At the r2SCAN level, CuInSb2S5 (#36) shows an energy of formation of -0.38 eV/atom.
At the r²SCAN+rVV10 level, YInGeS4 (#4) shows an energy above hull of 113 meV/atom, a cohesive energy of 4.46 eV/atom and a density of 3.93 g/cm³.
At the r²SCAN+rVV10 level, Sr2P2Se6 (#14) shows a gap slope with pressure of -4.3 meV/GPa, a computed gap slope with log volume of 0.14 eV, a computed least direct gap slope with log volume of 0.14 eV and a hydrostatic bulk modulus of 33.1 GPa.
At the r²SCAN+rVV10 level, Tl3InGa2I6 (#12) shows an energy above hull of 84 meV/atom, a cohesive energy of 2.55 eV/atom, a density of 5.75 g/cm³ and a formation energy with spin-orbit coupling of -0.466 eV/atom.
At the r2SCAN level, C15 HfZn2 (Fd-3m) shows a site moments (Hf) of 0.61 μB.
At the r²SCAN+rVV10 level, K2SnBr6 (#128) shows an energy above hull of 0.0 meV/atom, a cohesive energy of 2.94 eV/atom, a density of 3.93 g/cm³ and a formation energy with spin-orbit coupling of -1.354 eV/atom. Experimentally, K2SnBr6 (phase not stated) has a density of 3.78 g/cm³ and a formation enthalpy of -1218 kJ/mol (298 K).
According to r²SCAN+U+rVV10, InCrVCl6 (#149) has a hole mass (in the ab plane) of 3.6 m_e and a hole mass (along c) of 0.82 m_e.
According to r²SCAN+rVV10, HgUBr3 (#148) has a volume of 36.5 Å³/atom.